- Sc$_{3}$Ni$_{6}$Ge$_{2}$ in Im$\bar{3}$m: r²SCAN formation enthalpy -0.60 eV per atom
- Cu3ZnV4O14 in P1: r²SCAN+U formation enthalpy -1.88 eV per atom
- Ag$_{2}$BeSnS$_{4}$ in I$\bar{4}$2m: r²SCAN+rVV10 formation enthalpy -0.51 eV per atom
- PbB$_{2}$Se$_{4}$ in I422: HSE06+D3 formation enthalpy -0.30 eV per atom